DFT results

In5Te2Se2S (space group R3m), Cl substituting for S, 1 in 4
functional: LDA
density of electronic states g(E) within roughly 0.4 eV on either side of the Fermi level: 0.365 states/eV per atom

NiCu15 (space group P-6m2), neutral oxygen interstitial (O_i), 48 atoms/cell
functional: LDA
density of electronic states g(E) within roughly 0.4 eV on either side of the Fermi level: 0.350 states/eV per atom

Ca6YSe8 (space group I4/mmm)
functional: mBEEF
density of electronic states g(E) within roughly 0.4 eV on either side of the Fermi level: 0.422 states/eV per atom

IrNi2CuAl4 (space group Pmm2), neutral nickel vacancy (V_Ni) (site 2 of 4), 32 atoms/cell
functional: r²SCAN+rVV10
density of electronic states g(E) within roughly 0.4 eV on either side of the Fermi level: 0.304 states/eV per atom

MgZrIrCo (space group F-43m)
functional: r²SCAN
density of electronic states g(E) within roughly 0.4 eV on either side of the Fermi level: 0.355 states/eV per atom

W2RhAl5 (space group P4/mmm), neutral Al-on-Rh antisite, 32-atom cell
functional: r²SCAN
density of electronic states g(E) within roughly 0.4 eV on either side of the Fermi level: 0.452 states/eV per atom

BaCoGa6 (space group P4/mmm)
functional: PBEsol
density of electronic states g(E) within roughly 0.4 eV on either side of the Fermi level: 0.504 states/eV per atom

La4NiGa3 (space group Pmm2), neutral lanthanum-on-nickel antisite (La_Ni), 32 atoms/cell
functional: PBEsol
density of electronic states g(E) within roughly 0.4 eV on either side of the Fermi level: 0.963 states/eV per atom

Zr3Ti2Pt3 (space group P63/mcm), neutral titanium self-interstitial (Ti_i), 32 atoms/cell
functional: r²SCAN+SOC
density of electronic states g(E) within roughly 0.4 eV on either side of the Fermi level: 0.940 states/eV per atom

La5PSe4 (space group I4/mmm), neutral P interstitial, 30-atom cell
functional: HSE06
density of electronic states g(E) within roughly 0.4 eV on either side of the Fermi level: 0.320 states/eV per atom

Ti5V3C2N2 (space group Cm)
functional: PBEsol
density of electronic states g(E) within roughly 0.4 eV on either side of the Fermi level: 0.571 states/eV per atom

Sc5Ga2Te (space group Fmmm), neutral tellurium vacancy (V_Te), 32 atoms/cell
functional: PBEsol
density of electronic states g(E) within roughly 0.4 eV on either side of the Fermi level: 1.221 states/eV per atom